Computed values

crystal; system; theory; remark; result
Si₃₆N₂₂C₂₈H₅₄ model of a-SiCN:H at 39 at% H; reaction Si-N + H2O → Si-OH + H-N of one molecule with one Si-N bond, at one 1.75 Å bond picked for a low transition state, with the attacked Si bonded to 1 H and 3 N, and the leaving N to 3 Si at angles of 113° and 122° to the bond, with the molecule beside it, before it reacts; r2SCAN+rVV10; the glass is a bond-switching model; "Bader charge on the attacked Si atom 2.97 e; Bader charge on the leaving N atom -2.31 e; atoms-in-molecules (AIM) net charge of the molecule's oxygen -1.23 e; QTAIM charge of the transferred H atom 0.58 e"
amorphous porous organosilicate (SiCOH) with a 2:3 molar ratio of methyl groups to silicon (Si₂₇C₁₈O₄₅H₅₄ structural model); reaction Si-O + HCl → Si-Cl + H-O of one molecule with one Si-O bond, at the saddle point, single site chosen for low TS energy (bond length 1.63 Å, attacked Si bound to 3 O and 1 C, leaving O bound to 2 Si at 144° to the reacting bond); r2SCAN+rVV10; the glass is a bond-switching model; "Bader charge on the attacked Si atom 3.05 e; Bader charge on the leaving O atom -1.52 e; atoms-in-molecules (AIM) net charge of the molecule's chlorine -0.74 e; QTAIM charge of the transferred H atom 0.66 e"